r²SCANh run on trigonal Pb5HgS3Te3 (space group No. 156) finished: absorption edge at α = 10 μm⁻¹ = 1.478 eV, optical reflectivity at a wavelength of 589 nm = 50.43 %, refractive index at a wavelength of 589 nm = 5.230, extinction coefficient at 589 nm = 1.841, refractive index at a wavelength of 193 nm = 1.137, extinction coefficient at 193 nm = 1.612